Computed values

Y6AlGaN2 (space group Fm-3m) by HSE06 hybrid DFT -> mean atomic volume 21 Å³ per atom
aluminum monotelluride (space group R-3m, No. 166), input structure in space group C2/m by r2SCAN+D3(BJ) -> total energy with respect to the R3m structure 1.87 meV per atom
HfIrCu (space group Cmcm), -0.8% biaxial strain in the (010) plane by PET-OMat-S (machine-learned potential) (remark: without LO-TO splitting) -> highest phonon wavenumber at q = 0 (without LO–TO splitting) 250 1/cm
In₄NPAs₂ (space group R3m, No. 160), uniaxial strain ε = +2% along [1-100] by HISS -> DOS near E_F (about ±0.2 eV) 0.028 states/eV per atom, strain energy 2.188 meV per atom, longitudinal stress in uniaxial tension (+) or compression (−) 1.466 GPa
MgZn₄S₄Se (space group R3m, No. 160), (0001) in-plane biaxial strain of +1% by LC-ωPBE -> calculated band-gap energy 7.6 eV
NbAl (space group Fd-3m, No. 227) by SevenNet-0 (machine-learned potential) -> lowest ω_opt(Γ) (< 0 if imaginary) 115.9 1/cm
Sc₃Pd₂Au (space group P4/mmm, No. 123) by r2SCAN meta-GGA -> mean atomic volume 18 Å³ per atom
Lu₄PAsBiSb (space group P2/m, No. 10), fixed Sc₄PAsBiSb cell by MACE-MPA-0 (machine-learned potential) -> lowest ω_opt(Γ) (< 0 if imaginary) 48.55 1/cm